cubic Rb$_2$SiH$_6$ [Fm-3m, cubic] (-2% biaxial strain in the (111) plane) was studied in DFT-HSE06, where its theoretical VBM–CBM gap equals 3.2 eV.

Within DFT-HSE06, triclinic CsH$_5$P$_2$O$_8$ [P-1, triclinic] (-1.5% biaxial strain in the (100) plane) is found to have a theoretical VBM–CBM gap of 7.7 eV.

orthorhombic KAlTe$_2$ [Cccm, orthorhombic] was studied in DFT-PBEsol, where its theoretical VBM–CBM gap equals 1.5 eV.

Within TM, γ-MgH$_2$ (+1.6% uniaxial strain along [010], other dimensions held) is found to have a theoretical VBM–CBM gap of 4.0 eV.

Within DD-RSH-CAM, dry ice (CO$_2$) (at 2 GPa) is found to have a theoretical VBM–CBM gap of 12.5 eV.

Within DD-r2SCANH, triclinic C$_{17}$H$_{10}$N$_5$O$_8$S$_4$ [P-1, triclinic] (remark: doubtful: the k-mesh, or the interpolation on it, may be too coarse) is found to have a theoretical VBM–CBM gap of 1.7 eV.

Cs4CrGeBr12 [R-3m] was studied in PBEsol+DMFT, where its theoretical VBM–CBM gap equals 0.0 eV.

tetragonal Hf$_4$PtGa [I422, tetragonal] was studied in DFT-r2SCAN, where its theoretical VBM–CBM gap equals 0.0 eV.

Within DFT-HSE06, La5CoSn [P4/mmm] (-1.2% biaxial strain in the (001) plane) is found to have a theoretical VBM–CBM gap of 0.0 eV.

GdPd2Si2 [I4/mmm] (-3% uniaxial strain along [001]) was studied in DFT-HSE06, where its theoretical VBM–CBM gap equals 0.0 eV.

tetragonal In$_2$AlSb$_3$ [I4/mmm, tetragonal] (+3% uniaxial strain along [110], other dimensions held) was studied in DFT-HSE06, where its theoretical VBM–CBM gap equals 0.0 eV.

Within HSE06+D3(BJ), C5H5BO4 [P21/c] (+1.2% biaxial strain in the (001) plane) is found to have a theoretical VBM–CBM gap of 3.7 eV.

tetragonal Fe$_6$Pt$_3$PdNi$_2$ [P4/mmm, tetragonal] was studied in DFT-HSE06, where its theoretical VBM–CBM gap equals 0.0 eV.

monoclinic C$_4$HN$_5$ [P2$_1$/c, monoclinic] was studied in DFT (LDA), where its theoretical VBM–CBM gap equals 3.9 eV.

Within DFT-r2SCAN, monoclinic Zr$_2$V$_2$B$_3$ [C2/m, monoclinic] (-1% biaxial strain in the (010) plane) is found to have a theoretical VBM–CBM gap of 0.0 eV.

Within DFT-HSE06, cubic Cu$_7$Cd [Fm-3m, cubic] (at 10 GPa) is found to have a theoretical VBM–CBM gap of 0.0 eV.